DFT results

| formula | system | functional | remark | result |
|---|---|---|---|---|
| the reaction (CH3)2NNH2* → CH3N(CH2)NH2* + H* on Ru(0001) precovered with 2.9 tmm per nm² | 1.02 nm² cell, tmm: trimethylenemethane | harmonic transition-state theory on r²SCAN+rVV10//rev-vdW-DF2 | the same calculation in rev-vdW-DF2 missed its lab check on clean surfaces' barriers; the barrier may be too high, as the path starts above the reactants' lowest state; may be too fast, as any rise to the separated fragments isn't counted | log10 of the forward rate constant in s⁻¹ (200 °C) 2.7; log10 of the forward rate constant in s⁻¹ (300 °C) 4.4; log10 of the forward rate constant in s⁻¹ (400 °C) 5.6; log10 of the reaction probability per collision from the gas (300 °C, if the layer doesn't block it) -6.6 |
| reaction Ir(MeCp)(cod)* → Ir(MeCp)* + cod* on Ir(111) precovered with 3.7 NH per nm² | 1.61 nm² cell, cod: 1,5-cyclooctadiene | harmonic transition-state theory on RPBE//rev-vdW-DF2 | the layer has a lower arrangement that the search missed; the layer rearranges into a higher form than its reference, and a lower one may exist; the search may have missed a lower arrangement of the layer; the path may rise further; only an estimate, as no saddle converged; may be too fast, as any rise to the separated fragments isn't counted; the reactant is unbound in this method, so this means little | log10 of the forward rate constant in s⁻¹ (200 °C) -12.5; log10 of the forward rate constant in s⁻¹ (300 °C) -7.8; log10 of the forward rate constant in s⁻¹ (400 °C) -4.6 |